DFT-PBEsol predicts that C3Cr2Ta2 (C2/m) has a magnetic moment of 0.0 μB/atom.
DFT-HSE06 gives CdMg2O6W (R3) a magnetic moment of 0.0 μB/atom.
DFT-HSE06 gives NaO7V3 (Pnma) a magnetic moment of 0.0 μB/atom.
r²SCAN+rVV10 gives Cu4K2Se9Y4 (C2/m) a magnetic moment of 0.0 μB/atom.
r²SCAN+U predicts that Mo4O12Sr (Im-3m) has a magnetic moment of 0.0 μB/atom.
r²SCAN+rVV10 gives Sc2SnTe4 (C2/m) a magnetic moment of 0.0 μB/atom.
DFT-r2SCAN predicts that Ag5Al (P-62m) has a magnetic moment of 0.0 μB/atom.
HSE06+D3 gives ClHOTh (R-3m) a magnetic moment of 0.0 μB/atom.